{"formula": "In2GeSiO7", "sg": "Cm", "xc": "DFT-LDA", "effective mass of electrons [mₑ]": 0.29}
{"formula": "ordered PbTi0.5Zr0.5O3", "sg": "P4/mmm", "xc": "r²SCAN", "remark": "doubtful", "effective mass of electrons [mₑ]": 0.82}
{"formula": "SeBr", "sg": "Aea2", "xc": "r²SCAN", "effective mass of electrons [mₑ]": 0.73}
{"formula": "Li2BiSbO4", "sg": "Pmma", "xc": "GGA-PBE", "effective mass of electrons [mₑ]": 0.29}
{"formula": "ordered CdSe0.5Te0.5", "sg": "Cm", "case": "(001) plane strained biaxially by +2%", "xc": "r²SCAN", "effective mass of electrons [mₑ]": 0.09}
{"formula": "β-silicon nitride", "measured": "Si3N4 (amorphous): electron mass = 0.5 m_e (film, approximate value)", "xc": "rSCAN", "effective mass of electrons [mₑ]": 0.49}
{"formula": "ordered Cs0.5K0.5SnBr3", "sg": "P4/mmm", "xc": "GGA-PBEsol", "remark": "doubtful: the gap is so narrow that the bands may be inverted", "effective mass of electrons [mₑ]": 0.07}
{"formula": "AgAsO3", "sg": "R3m", "xc": "GGA-PBE", "effective mass of electrons [mₑ]": 0.37}
{"formula": "Ba2ZrSnO6", "sg": "P4/mmm", "case": "+1% uniaxial deformation along [100]", "xc": "WC", "effective mass of electrons [mₑ]": 0.29}
{"formula": "ordered CsCl0.6Br0.4", "sg": "Cmmm", "case": "uniaxial strain ∥ [010]: +2%, transverse dimensions constant", "xc": "GGA-PBEsol", "effective mass of electrons [mₑ]": 0.32}
{"formula": "MgZnPI", "sg": "P3m1", "xc": "PBE+D3", "effective mass of electrons [mₑ]": 0.21}
{"formula": "Tl3AsS3", "sg": "R3m", "xc": "GGA-PBEsol", "effective mass of electrons [mₑ]": 0.31}